First-principles data

Q: What does PBEsol give for a CaLa2Zn(110) slab in P4mm (5.2 Å slab)?
A: The work function is 2.93 eV.

Task: estimate the r²SCAN result for a neutral scandium-on-indium antisite defect in In2OSc4 in I4/mmm (supercell of 35 atoms).
Answer: density of states within about 0.4 eV of the Fermi level 0.620 states/eV per atom